Simulation summary

freestanding (111)-oriented HfO<sub>2</sub> thin film 8 cation layers thick, cut from the ferroelectric orthorhombic Pca2_1 phase, polar axis c, with 4 H2O taken up on each face and 1 × (H⁺ taken off on the positive face and H⁺ added on the negative face) per 45 Å² cell by r²SCAN+rVV10 (remark: not checked against measurements) -> longitudinal surface stress along the 7.11 Å edge of the surface cell (negative if compressive) 0.84 N/m, tension-positive surface stress at right angles to the cell's 7.11 Å side 0.81 N/m, absolute shear surface stress along the 7.11 Å lattice vector 0.03 N/m